Computed values

When the band of the Al-O stretch of OH bonded to Al (one mode per cell) at the reacting site after the step Al-O-H* + HfCl4 → Al-O-HfCl3* + HCl (earlier: AlMe3 monomer binds at O-H and loses Me as CH4, then H2O replaces the grafted group's Me with OH, releasing CH4 (twice)) on α-cristobalite SiO$_{2}$(101) surface with 4.9 single silanol groups per nm² (1.6 nm² surface cell) is calculated with rev-vdW-DF2 (remark: the product may have lower forms), the average length of the stretching bonds is 1.734 angstrom. When the band of the symmetric N-H stretch of weakly hydrogen-bonded NH2 bonded to Si (one mode per cell) at the reacting site after the step Ru(chd)(CO)3 → Ru(chd)(CO)2* + CO (chd = 1,3-cyclohexadiene) on β-Si3N4(0001) with 6.0 NH2 and 6.0 NH per nm² (1.5 nm² cell) is calculated with r²SCAN+rVV10 (remark: the product may have lower forms), the average length of the stretching bonds is 1.009 angstrom, the bond-parallel Cartesian force constant k$_{∥}$ between the two bonded atoms is 42.2 eV/Å² and the length of the H···C or H···N hydrogen bond is 2.31 angstrom. We ran DFT (PBEsol) on the band of the O-H stretch of hydrogen-bonded OH bonded to two Hf (4 modes per cell) on hydroxylated (001) face of monoclinic-phase HfO$_{2}$ with bridge-bonded OH at an areal density of 7.6 nm⁻² (1.1 nm² surface cell) and found that its average length of the stretching bonds is 1.002 angstrom. When the band of the O-H stretch of OH bonded to two Al (the lower in wavenumber of 2 such; one mode per cell) at the reacting site before the step O-H* + Ru(EtCp)2 → O-Ru(EtCp)* + EtCpH on hydroxylated α-Al2O3(0001), with 15.3 bridging OH per nm² (1.4 nm² cell) is calculated with r²SCAN+rVV10, the average length of the stretching bonds is 0.961 angstrom and the bond-parallel Cartesian force constant k$_{∥}$ between the two bonded atoms is 49.2 eV/Å². We ran rev-vdW-DF2 on the band of the antisymmetric C-H stretch of CH2 bonded to C and N (2 modes per cell) at the reacting site before the step O-H* + O-SiH2(NEt2)* → (O)2SiH2* + HNEt2 (earlier: SiH2(NEt2)2 binds at O-H and loses NEt2 as HNEt2) on a-InGaZnO$_{4}$ with 6.9 surface OH sites per nm² (1.2 nm² surface cell) (remark: one small patch, and a learned potential made the glass) and found that its average length of the stretching bonds is 1.105 angstrom. When the band of the symmetric Hf-Cl stretch of Cl bonded to Hf (one mode per cell) at the reacting site after the step HfCl3* → HfCl2* + Cl* (earlier: HfCl4 dissociates at its bond to Cl) on Si(100)-p(2×2) (clean, buckled dimers) (1.2 nm² surface cell) is calculated with DFT (PBEsol) (remark: the product may have lower forms), the average length of the stretching bonds is 2.290 angstrom. We ran rev-vdW-DF2 on the band of the antisymmetric Ru-N stretch of N bonded to two C and two Ru (mixed with the skeletal bend at N bonded to two C and two Ru; one mode per cell) at the reacting site after the step NMe2* → MeN=CH2* + H* (earlier: NMe2 is adsorbed alone) on bare Ru(0001) (1.0 nm² cell) (remark: the product may have lower forms) and found that its average length of the stretching bonds is 2.105 angstrom. When the band of the antisymmetric C-H stretch of CH3 bonded to C (2 modes per cell) at the reacting site after the step Ge-H* + Hf(NEtMe)4 → Ge-NEtMe* + HfH(NEtMe)3 on Ge(100)-(2×1), with one H on each dimer atom (1.3 nm² cell) is calculated with r²SCAN+rVV10 (remark: the product may have lower forms), the average length of the stretching bonds is 1.093 angstrom and the bond-parallel Cartesian force constant k$_{∥}$ between the two bonded atoms is 29.9 eV/Å².